First-principles data

crystal & case & theory & remark & fractional contribution of magnesium to the conduction band edge & fractional contribution of beryllium to the conduction band edge \\
\hline
NaCl-type MgO with 8 Be substituted for Mg per 16 formula units & one SQS supercell relaxed to zero stress, P1 symmetry & r2SCAN+rVV10 & not checked against measurements; the rock-salt cell is probably only metastable; the rock-salt cell is far from its ideal form & 0.31 & 0.13 \\